Computed values

According to AM05, ZnSiO3 [Ibam] (remark: doubtful: a label or description may not fit the structure that was computed) has a mean electronic dielectric constant ε∞ of 2.660.
According to DFT-PBEsol, Pb2Zn2Se3Te [P3m1, No. 156] (remark: doubtful) has a mean electronic dielectric constant ε∞ of 9.604 and a static refractive index n(0) averaged over directions of 3.099.
At the DFT-PBEsol level, KHgSe [C2/m, No. 12] (constrained to the KHgS lattice) (remark: doubtful) shows a mean electronic dielectric constant ε∞ of 7.442 and a static refractive index n(0) averaged over directions of 2.728.
According to DFT-PBEsol, HfZrO2Se2 [Pmm2] (at 10 GPa) (remark: doubtful) has a mean electronic dielectric constant ε∞ of 11.52 and a static refractive index n(0) averaged over directions of 3.393.
At the DFT-PBEsol level, rock-salt LiCl [Fm-3m] shows a mean electronic dielectric constant ε∞ of 3.082, a static refractive index n(0) averaged over directions of 1.756 and a birefringence Δn (ne − no) of 0.000. In the lab, it shows an electronic permittivity of 2.75 (NaCl structure, 290 K) and a refractive index of 1.662 (NaCl type, at 589 nm, 291 K).
According to DFT-PBEsol, HgZn5S4Te2 [R3, No. 146] (remark: doubtful) has a mean electronic dielectric constant ε∞ of 8.025 and a static refractive index n(0) averaged over directions of 2.833.
According to DFT-PBEsol, AlGa2N3 [Cmc21, No. 36] (constrained to the AlIn2N3 lattice) (remark: doubtful) has a mean electronic dielectric constant ε∞ of 6.666 and a static refractive index n(0) averaged over directions of 2.582.
According to DFT-PBEsol, LuSc2InN4 [P2/m, No. 10] (remark: doubtful) has a mean electronic dielectric constant ε∞ of 10.94 and a static refractive index n(0) averaged over directions of 3.307.
According to DFT-PBEsol, Au2Mo2O7 [P-1, No. 2] (remark: doubtful) has a mean electronic dielectric constant ε∞ of 7.684 and a static refractive index n(0) averaged over directions of 2.772.
At the DFT-r2SCAN level, Mn4Si7 [P-4c2, No. 116] (+1.6% [001] uniaxial strain, lateral dimensions fixed) (remark: doubtful) shows a mean electronic dielectric constant ε∞ of 25.88 and a static refractive index n(0) averaged over directions of 5.087.
At the DFT-PBEsol level, Na2BePbP2 [P3m1, No. 156] (remark: doubtful) shows a mean electronic dielectric constant ε∞ of 11.27 and a static refractive index n(0) averaged over directions of 3.357.
At the DFT-PBEsol level, BaPbTe2 [P4/mmm, No. 123] (remark: doubtful) shows a mean electronic dielectric constant ε∞ of 13.90 and a static refractive index n(0) averaged over directions of 3.729.